Calculated properties

RPBE on r2SCAN geometries gives Pd in solid solution in ruthenium aluminide (space group Pm-3m, #221) (rich limits set by the pure elements or spontaneous vacancies, ignoring other compounds) (remark: the same calculation in r2SCAN missed its lab check) an activation energy for Ru-vacancy-mediated diffusion at equilibrium under Ru-rich conditions, referenced to the most stable site of 3.67 eV and a Q (V_Ru mechanism, equilibrium, Al-rich, from the most stable site) of 2.40 eV.